Relaxed structures from a DFT study of interstitial Au at the perfect 60° dislocation in Si (Fd-3m)

They can include metastable forms and reference structures, such as a clean host or a free molecule. Learned potentials proposed many of the starting structures, and made any amorphous part.

The defect in the dipole's cell (AuSi576, net moment 1 μB), relaxed in r2SCAN:
577
Lattice="18.2425 -18.9558 -1.0481 21.6862 18.9558 0.6063 0 0 15.3992" pbc="T T T"
Si 23.811 -0.394 -0.194
Si 25.953 0.454 -0.211
Si 17.613 -2.758 -0.063
Si 19.841 -16.195 0.017
Si 22.122 -15.396 0.026
Si 20.039 -6.721 0.05
Si 22.248 -5.922 0.047
Si 15.466 -3.595 0.007
Si 22.062 -3.558 -0.029
Si 24.257 -2.734 -0.002
Si 15.501 -15.428 0.074
Si 15.646 -13.078 0.141
Si 22.281 -13.028 0.073
Si 24.553 -12.264 0.112
Si 17.85 -12.247 0.092
Si 17.889 -9.888 0.109
Si 24.593 -9.869 0.107
Si 20.099 -9.083 0.082
Si 13.497 -6.834 0.147
Si 26.833 -6.642 0.116
Si 15.636 -5.948 0.088
Si 29.079 -3.306 0.114
Si 11.296 -3.181 0.14
Si 13.541 -9.151 0.178
Si 26.848 -9.067 0.164
Si 29.089 -5.753 0.181
Si 11.342 -9.88 0.347
Si 10.892 -0.933 0.33
Si 31.544 -2.621 0.364
Si 9.128 -6.145 0.483
Si 38.834 -0.422 0.531
Si 32.263 -0.321 0.485
Si 34.535 0.406 0.531
Si 6.915 -6.787 0.605
Si 9.144 -3.858 0.587
Si 34.969 2.74 0.742
Si 4.998 -2.746 0.759
Si 30.803 3.848 0.914
Si 33.03 6.771 0.887
Si 5.442 -0.409 0.972
Si 7.715 0.314 1.039
Si 1.173 0.417 0.982
Si 30.814 6.132 1.01
Si 29.064 0.898 1.128
Si 8.405 2.625 1.134
Si 28.598 9.863 1.144
Si 28.648 3.147 1.32
Si 10.842 3.297 1.34
Si 10.842 5.752 1.294
Si 26.438 6.815 1.328
Si 13.087 9.072 1.31
Si 26.399 9.133 1.304
Si 17.675 5.916 1.43
Si 24.293 5.938 1.39
Si 13.094 6.644 1.356
Si 19.886 6.712 1.427
Si 19.839 9.074 1.401
Si 15.348 9.859 1.378
Si 22.05 9.88 1.375
Si 15.402 12.249 1.384
Si 22.102 12.238 1.397
Si 17.677 13.02 1.419
Si 24.308 13.067 1.35
Si 24.468 15.419 1.423
Si 15.616 2.731 1.491
Si 22.299 2.753 1.535
Si 17.824 3.551 1.509
Si 24.449 3.587 1.469
Si 17.892 15.387 1.496
Si 20.163 16.194 1.494
Si 13.967 -0.454 1.672
Si 20.526 -0.408 1.718
Si 27.184 -0.288 1.73
Si 16.104 0.393 1.658
Si 22.703 0.412 1.721
Si 18.733 -3.567 1.881
Si 25.529 -3.493 1.93
Si 14.364 -2.805 1.924
Si 20.911 -2.757 1.871
Si 16.537 -16.235 1.978
Si 18.771 -15.395 1.952
Si 18.937 -13.035 2.006
Si 21.174 -12.233 1.999
Si 21.219 -9.866 2.006
Si 16.793 -9.097 2.039
Si 23.456 -9.075 2.021
Si 16.731 -6.744 2.013
Si 23.412 -6.696 1.982
Si 18.913 -5.926 1.967
Si 25.646 -5.877 2.018
Si 12.357 -3.91 2.046
Si 27.777 -2.603 1.981
Si 14.58 -12.264 2.073
Si 14.611 -9.927 2.099
Si 27.974 -9.913 2.108
Si 30.227 -6.613 2.131
Si 12.432 -6.192 2.124
Si 32.519 -5.879 2.247
Si 10.236 -9.165 2.31
Si 32.644 -3.494 2.293
Si 31.174 0.708 2.288
Si 10.228 -6.865 2.369
Si 35.001 -2.758 2.353
Si 8.13 -2.952 2.548
Si 35.525 -0.43 2.45
Si 37.79 0.384 2.465
Si 5.87 -5.968 2.556
Si 5.947 -3.64 2.65
Si 33.964 3.612 2.681
Si 10.848 -0.9 2.775
Si 31.759 2.933 2.776
Si 34.06 5.942 2.782
Si 2.207 -0.396 2.909
Si 4.491 0.409 2.943
Si 8.572 -0.669 2.959
Si 4.964 2.747 2.999
Si 29.718 6.826 2.983
Si 29.698 9.128 3.042
Si 7.307 3.471 3.062
Si 7.424 5.862 3.094
Si 27.551 6.045 3.232
Si 9.71 6.607 3.196
Si 11.962 9.91 3.218
Si 25.313 9.931 3.225
Si 12.147 2.63 3.32
Si 27.643 3.72 3.345
Si 14.284 5.884 3.303
Si 16.52 6.693 3.344
Si 23.188 6.732 3.312
Si 16.485 9.071 3.312
Si 23.138 9.084 3.292
Si 18.724 9.86 3.326
Si 18.78 12.227 3.341
Si 25.35 12.257 3.26
Si 21.022 13.029 3.335
Si 25.553 2.799 3.405
Si 14.392 3.5 3.38
Si 21.165 3.564 3.439
Si 21.004 5.921 3.358
Si 21.217 15.388 3.406
Si 23.454 16.221 3.381
Si 12.685 0.31 3.501
Si 18.983 2.753 3.455
Si 17.208 -0.419 3.624
Si 19.37 0.406 3.612
Si 23.913 -0.386 3.665
Si 26.082 0.488 3.658
Si 15.469 -3.602 3.85
Si 22.094 -3.551 3.806
Si 17.609 -2.764 3.79
Si 24.311 -2.734 3.825
Si 19.833 -16.194 3.866
Si 15.476 -15.432 3.909
Si 22.113 -15.39 3.875
Si 22.277 -13.024 3.922
Si 17.845 -12.251 3.939
Si 20.099 -9.082 3.93
Si 20.042 -6.718 3.895
Si 15.632 -5.957 3.942
Si 22.254 -5.918 3.892
Si 11.219 -3.001 3.857
Si 15.635 -13.078 3.978
Si 24.549 -12.26 3.959
Si 17.888 -9.89 3.956
Si 24.592 -9.868 3.955
Si 26.847 -9.068 4.013
Si 26.833 -6.643 3.965
Si 29.085 -5.756 4.025
Si 29.074 -3.307 3.971
Si 13.542 -9.186 4.057
Si 13.508 -6.876 4.051
Si 11.337 -9.909 4.202
Si 31.507 -2.64 4.2
Si 32.071 -0.308 4.226
Si 9.137 -6.099 4.323
Si 34.415 0.408 4.333
Si 9.136 -3.8 4.414
Si 38.818 -0.429 4.377
Si 6.926 -6.764 4.451
Si 5.033 -2.747 4.623
Si 34.934 2.732 4.571
Si 33.017 6.739 4.743
Si 1.145 0.422 4.824
Si 30.806 3.778 4.783
Si 5.553 -0.421 4.861
Si 30.804 6.076 4.869
Si 7.892 0.292 4.977
Si 8.441 2.63 4.994
Si 28.604 9.882 4.993
Si 10.849 5.755 5.149
Si 26.428 6.85 5.126
Si 26.397 9.161 5.127
Si 10.859 3.305 5.199
Si 24.293 5.949 5.231
Si 13.098 6.644 5.208
Si 13.088 9.069 5.163
Si 15.345 9.864 5.226
Si 22.052 9.876 5.226
Si 22.106 12.235 5.248
Si 15.395 12.257 5.228
Si 24.317 13.061 5.211
Si 15.605 2.73 5.339
Si 28.71 2.985 5.296
Si 24.439 3.598 5.313
Si 17.672 5.91 5.282
Si 19.886 6.707 5.281
Si 19.84 9.071 5.251
Si 17.67 13.019 5.266
Si 17.843 15.384 5.32
Si 24.496 15.415 5.284
Si 20.128 16.186 5.329
Si 22.292 2.76 5.372
Si 17.82 3.544 5.361
Si 13.836 -0.5 5.496
Si 20.532 -0.408 5.543
Si 16 0.381 5.493
Si 22.694 0.418 5.528
Si 18.733 -3.572 5.721
Si 20.907 -2.758 5.697
Si 27.221 -0.322 5.652
Si 16.513 -16.233 5.821
Si 18.757 -15.4 5.8
Si 21.168 -12.238 5.85
Si 23.406 -6.702 5.831
Si 18.918 -5.929 5.815
Si 12.286 -3.743 5.811
Si 25.519 -3.504 5.785
Si 14.368 -2.81 5.764
Si 27.772 -2.637 5.847
Si 18.928 -13.04 5.856
Si 14.594 -12.281 5.928
Si 21.214 -9.87 5.856
Si 16.796 -9.098 5.889
Si 23.452 -9.081 5.871
Si 16.737 -6.744 5.862
Si 12.384 -6.068 5.941
Si 25.64 -5.886 5.868
Si 14.626 -9.955 5.959
Si 27.974 -9.909 5.958
Si 30.225 -6.606 5.98
Si 32.518 -5.868 6.095
Si 32.638 -3.48 6.141
Si 10.239 -9.152 6.15
Si 10.219 -6.848 6.209
Si 34.993 -2.754 6.198
Si 31.362 0.641 6.24
Si 35.463 -0.418 6.261
Si 37.756 0.386 6.295
Si 29.074 0.881 6.348
Si 5.886 -5.961 6.411
Si 8.191 -2.951 6.424
Si 5.989 -3.63 6.516
Si 34 3.614 6.542
Si 31.814 2.92 6.647
Si 34.073 5.941 6.636
Si 2.193 -0.393 6.726
Si 4.455 0.421 6.746
Si 4.965 2.752 6.836
Si 29.713 6.827 6.829
Si 8.774 -0.726 6.918
Si 7.308 3.486 6.9
Si 7.423 5.873 6.937
Si 29.704 9.132 6.886
Si 9.71 6.614 7.044
Si 27.571 3.881 7.117
Si 27.503 6.164 7.055
Si 23.144 9.083 7.144
Si 11.962 9.915 7.068
Si 25.33 9.905 7.086
Si 25.367 12.243 7.117
Si 12.15 2.598 7.18
Si 25.544 2.805 7.234
Si 14.389 3.489 7.235
Si 14.281 5.876 7.156
Si 21.013 5.917 7.209
Si 16.516 6.69 7.193
Si 23.199 6.731 7.165
Si 16.482 9.069 7.157
Si 18.721 9.856 7.174
Si 18.779 12.223 7.184
Si 21.018 13.024 7.179
Si 21.212 15.383 7.229
Si 23.442 16.225 7.21
Si 18.99 2.751 7.305
Si 21.174 3.558 7.291
Si 17.21 -0.416 7.44
Si 12.749 0.283 7.425
Si 19.385 0.404 7.444
Si 23.789 -0.391 7.492
Si 25.924 0.462 7.467
Si 22.049 -3.562 7.637
Si 17.612 -2.759 7.632
Si 24.236 -2.732 7.636
Si 19.843 -16.195 7.707
Si 22.123 -15.395 7.721
Si 20.034 -6.725 7.746
Si 22.242 -5.925 7.74
Si 15.466 -3.598 7.705
Si 15.483 -15.435 7.774
Si 15.637 -13.085 7.84
Si 22.281 -13.028 7.77
Si 17.843 -12.252 7.791
Si 24.552 -12.264 7.81
Si 17.885 -9.893 7.807
Si 24.592 -9.871 7.806
Si 20.094 -9.087 7.78
Si 13.495 -6.839 7.846
Si 26.83 -6.645 7.815
Si 15.633 -5.952 7.786
Si 29.062 -3.308 7.841
Si 11.297 -3.182 7.843
Si 13.536 -9.158 7.877
Si 26.847 -9.068 7.863
Si 29.083 -5.753 7.877
Si 11.338 -9.891 8.046
Si 10.894 -0.933 8.032
Si 31.538 -2.635 8.077
Si 9.128 -6.145 8.184
Si 38.836 -0.422 8.201
Si 32.209 -0.331 8.175
Si 34.495 0.401 8.229
Si 6.915 -6.789 8.306
Si 9.144 -3.858 8.29
Si 34.944 2.731 8.441
Si 4.998 -2.745 8.457
Si 30.801 3.795 8.621
Si 33.023 6.757 8.585
Si 5.444 -0.408 8.67
Si 7.716 0.314 8.739
Si 1.175 0.419 8.668
Si 30.815 6.091 8.716
Si 28.985 0.898 8.778
Si 8.406 2.625 8.834
Si 28.599 9.86 8.844
Si 28.63 3.146 9.028
Si 10.843 3.297 9.041
Si 10.843 5.753 8.995
Si 26.44 6.809 9.034
Si 13.087 9.071 9.012
Si 26.4 9.128 9.007
Si 24.308 13.067 9.049
Si 17.675 5.915 9.129
Si 24.294 5.936 9.09
Si 13.094 6.644 9.058
Si 19.888 6.711 9.127
Si 19.839 9.073 9.098
Si 15.347 9.864 9.072
Si 22.05 9.878 9.074
Si 22.102 12.237 9.095
Si 15.401 12.257 9.07
Si 17.678 13.019 9.11
Si 17.894 15.386 9.138
Si 24.467 15.419 9.119
Si 15.618 2.73 9.191
Si 22.301 2.752 9.232
Si 17.826 3.55 9.209
Si 24.453 3.585 9.164
Si 20.165 16.192 9.163
Si 13.97 -0.455 9.373
Si 20.523 -0.41 9.417
Si 27.118 -0.286 9.41
Si 16.107 0.392 9.358
Si 22.698 0.411 9.419
Si 18.78 -15.394 9.644
Si 18.735 -3.568 9.574
Si 25.408 -3.514 9.579
Si 14.368 -2.807 9.625
Si 20.914 -2.758 9.557
Si 27.6 -2.622 9.603
Si 16.55 -16.232 9.666
Si 18.939 -13.035 9.702
Si 21.174 -12.236 9.696
Si 21.215 -9.87 9.704
Si 16.788 -9.103 9.738
Si 23.449 -9.082 9.719
Si 16.728 -6.749 9.711
Si 23.398 -6.706 9.678
Si 18.91 -5.929 9.664
Si 25.624 -5.888 9.708
Si 12.361 -3.911 9.747
Si 14.568 -12.277 9.773
Si 14.604 -9.937 9.798
Si 27.975 -9.908 9.809
Si 30.233 -6.598 9.826
Si 12.433 -6.194 9.824
Si 32.776 -3.51 9.933
Si 10.236 -9.169 10.009
Si 32.538 -5.886 9.951
Si 35.089 -2.767 10.028
Si 31.074 0.62 10.01
Si 10.228 -6.868 10.069
Si 35.57 -0.427 10.112
Si 37.823 0.384 10.144
Si 8.127 -2.951 10.249
Si 5.867 -5.965 10.254
Si 5.942 -3.638 10.35
Si 33.928 3.581 10.388
Si 10.847 -0.9 10.476
Si 31.714 2.866 10.515
Si 34.042 5.92 10.482
Si 2.205 -0.395 10.6
Si 4.489 0.41 10.639
Si 8.571 -0.668 10.659
Si 4.963 2.748 10.695
Si 29.718 6.815 10.68
Si 29.699 9.12 10.739
Si 7.306 3.472 10.76
Si 7.424 5.864 10.792
Si 27.552 6.034 10.939
Si 9.711 6.61 10.896
Si 11.965 9.919 10.919
Si 25.311 9.931 10.925
Si 12.148 2.629 11.02
Si 14.285 5.883 11.003
Si 16.52 6.694 11.042
Si 23.189 6.728 11.014
Si 16.485 9.074 11.007
Si 23.138 9.082 10.993
Si 18.724 9.86 11.024
Si 18.782 12.227 11.034
Si 25.348 12.258 10.96
Si 21.022 13.03 11.031
Si 25.55 2.797 11.108
Si 14.393 3.5 11.081
Si 21.169 3.561 11.139
Si 27.646 3.706 11.065
Si 21.005 5.919 11.058
Si 21.209 15.39 11.09
Si 23.447 16.223 11.073
Si 12.687 0.309 11.201
Si 18.986 2.751 11.155
Au 30.082 -1.439 11.268
Si 17.212 -0.42 11.326
Si 19.374 0.404 11.316
Si 23.901 -0.386 11.367
Si 26.069 0.489 11.363
Si 22.073 -3.551 11.507
Si 17.621 -2.764 11.491
Si 24.278 -2.735 11.521
Si 19.838 -16.192 11.563
Si 15.533 -15.39 11.603
Si 22.116 -15.389 11.573
Si 22.278 -13.024 11.621
Si 17.862 -12.234 11.637
Si 20.103 -9.077 11.629
Si 20.041 -6.715 11.594
Si 15.634 -5.957 11.642
Si 22.251 -5.917 11.592
Si 15.478 -3.602 11.55
Si 28.671 -3.345 11.606
Si 11.22 -3.001 11.556
Si 15.658 -13.049 11.677
Si 24.549 -12.26 11.658
Si 17.894 -9.879 11.656
Si 24.588 -9.869 11.654
Si 26.841 -9.067 11.712
Si 26.817 -6.642 11.66
Si 29.072 -5.752 11.713
Si 13.542 -9.188 11.756
Si 13.509 -6.877 11.75
Si 11.336 -9.911 11.9
Si 9.136 -6.099 12.021
Si 32.127 -2.513 11.953
Si 32.366 -0.184 12.012
Si 34.624 0.509 12.031
Si 6.924 -6.761 12.147
Si 9.135 -3.8 12.113
Si 38.83 -0.427 12.071
Si 5.023 -2.746 12.323
Si 35.005 2.813 12.275
Si 33.015 6.735 12.444
Si 1.153 0.424 12.521
Si 30.794 3.777 12.501
Si 5.545 -0.42 12.56
Si 30.801 6.078 12.571
Si 7.887 0.293 12.676
Si 8.438 2.631 12.694
Si 28.602 9.885 12.686
Si 10.849 5.757 12.848
Si 26.427 6.849 12.828
Si 26.396 9.161 12.826
Si 10.858 3.305 12.898
Si 24.294 5.944 12.935
Si 13.098 6.646 12.908
Si 13.09 9.072 12.863
Si 15.349 9.861 12.926
Si 22.051 9.879 12.926
Si 22.103 12.239 12.948
Si 15.408 12.25 12.93
Si 24.313 13.064 12.91
Si 15.606 2.73 13.039
Si 28.712 2.957 13.021
Si 24.441 3.59 13.02
Si 17.672 5.911 12.981
Si 19.885 6.709 12.98
Si 19.838 9.073 12.951
Si 17.682 13.014 12.966
Si 17.877 15.375 13.022
Si 24.483 15.419 12.983
Si 20.147 16.187 13.029
Si 22.293 2.757 13.076
Si 17.822 3.544 13.06
Si 13.837 -0.5 13.196
Si 16.002 0.381 13.194
Si 22.699 0.414 13.239
Si 20.537 -0.409 13.251
Si 18.742 -3.569 13.431
Si 20.919 -2.757 13.415
Si 27.232 -0.317 13.357
Si 16.534 -16.224 13.522
Si 18.772 -15.396 13.501
Si 21.172 -12.236 13.55
Si 23.4 -6.706 13.532
Si 18.922 -5.927 13.517
Si 12.289 -3.742 13.509
Si 25.442 -3.515 13.511
Si 14.371 -2.809 13.463
Si 18.935 -13.036 13.556
Si 14.604 -12.272 13.629
Si 21.214 -9.87 13.556
Si 16.801 -9.093 13.589
Si 23.45 -9.084 13.572
Si 16.74 -6.739 13.563
Si 12.385 -6.067 13.639
Si 25.63 -5.89 13.572
Si 27.653 -2.647 13.591
Si 14.631 -9.948 13.659
Si 27.974 -9.905 13.656
Si 30.226 -6.59 13.676
Si 10.24 -9.15 13.849
Si 32.531 -5.888 13.8
Si 10.22 -6.846 13.907
Si 32.77 -3.516 13.942
Si 35.074 -2.762 13.926
Si 35.525 -0.416 13.98
Si 37.8 0.393 14.004
Si 31.432 0.67 13.97
Si 5.885 -5.96 14.109
Si 8.187 -2.95 14.122
Si 29.126 0.841 14.065
Si 5.985 -3.629 14.214
Si 34.023 3.633 14.25
Si 34.082 5.957 14.339
Si 2.185 -0.391 14.432
Si 4.45 0.421 14.449
Si 31.832 2.955 14.361
Si 4.963 2.753 14.538
Si 29.708 6.843 14.522
Si 8.771 -0.726 14.617
Si 7.306 3.487 14.601
Si 7.423 5.874 14.637
Si 29.701 9.144 14.58
Si 9.711 6.616 14.743
Si 27.57 3.877 14.825
Si 27.505 6.161 14.753
Si 23.143 9.085 14.843
Si 11.962 9.923 14.763
Si 25.328 9.909 14.783
Si 25.365 12.247 14.815
Si 12.149 2.598 14.879
Si 25.548 2.799 14.949
Si 14.388 3.49 14.933
Si 14.281 5.876 14.855
Si 21.012 5.918 14.909
Si 16.516 6.689 14.893
Si 23.197 6.732 14.865
Si 16.483 9.068 14.86
Si 18.721 9.857 14.876
Si 18.781 12.224 14.891
Si 21.018 13.028 14.883
Si 21.203 15.387 14.945
Si 23.435 16.227 14.918
Si 18.989 2.752 15.006
Si 21.173 3.559 14.992
Si 17.21 -0.415 15.141
Si 12.747 0.283 15.123
Si 19.385 0.404 15.147
